Q: What does DFT (PBE) give for trigonal GaIn5P6 (space group P31m) (remark: doubtful)?
A: The mean electronic relative permittivity is 11.85 and the long-wavelength refractive index (mean over directions) is 3.442.

Q: What does PBE+D3(BJ) give for Sb substituting for Se (site 1 of 3) in Ge2SSe3 (space group P3m1) (1 in 12)?
A: The lattice constant a is 3.600 Å, the lattice constant c is 11.75 Å, the mean distance from the doped site to its 3 nearest neighbours is 2.538 Å and the change in volume per atom is 1.944 %.

Q: What does LAK give for neutral lithium at an interstitial site (Li_i) in rocksalt CaSe (space group Fm-3m) (supercell size: 32 atoms, chemical potential limit: Se-rich) (remark: doubtful: it includes the strain energy of another functional's geometry)?
A: The defect formation energy is 1.57 eV.

Task: estimate the DFT (PBE) result for a (110) slab of orthorhombic Co2NiSi3Ti3 (space group Amm2) (5.2 Å thick layer).
Answer: surface energy 2.54 J/m2

Q: What does DFT (r2SCAN) give for a (110)-oriented film of AlNi (thickness ~12 Å, Si replacing the outermost Al atoms)?
A: The work function is 4.99 eV.

Task: estimate the DFT (PBE) result for hydrogen replacing oxygen (HO) (site 3 of 6) in trigonal CdMg2O6Zn3 (space group P3m1) (on 1 of 18 sublattice sites).
Answer: lattice constant a 3.364 Å, lattice constant c 16.10 Å, mean distance from the doped site to its 4 nearest neighbours 2.158 Å and change in volume per atom 1.099 %

Q: What does MACE-MPA-0 (machine-learned potential) give for a neutral niobium interstitial (Nb_i) in tetragonal Nb5Se4 (space group I4/m) (supercell size: 27 atoms, chemical potential limit: Se-rich)?
A: The defect formation energy is 3.87 eV.

Task: estimate the PBE0@PBE result for a (010) slab of monoclinic C3CaCd2N6 (space group C2/m) (10.7 Å thick layer).
Answer: calculated smallest direct gap 4.666 eV

Q: What does revPBE give for a (11-20) slab of trigonal CuFeOSe (space group P3m1) (7.0 Å thick layer) (remark: not the ground state)?
A: The work function is 4.85 eV.

When O2Ti (rutile, P42/mnm) is measured, the mean surface energy is 2.2 J/m² (calorimetry).
Q: What does Buckingham (force field) give for a (001) slab of orthorhombic O2Ti (space group Pnma) (13.5 Å thick layer)?
A: The surface energy is 0.74 J/m2.

Task: estimate the DFT (r2SCAN) result for neutral lithium at an interstitial site (Li_i) in tetragonal CSi9 (space group I-4m2) (supercell size: 50 atoms, chemical potential limit: C-rich) (remark: doubtful: it includes the strain energy of another functional's geometry).
Answer: defect formation energy 0.04 eV

As measured, GaP (F-43m) has an ionisation energy of 6 eV (approximate).
Q: What does DFT (PBEsol) give for the (11-20) surface of wurtzite GaP (space group P63mc) (7.8 Å film)?
A: The ionization energy is 5.59 eV.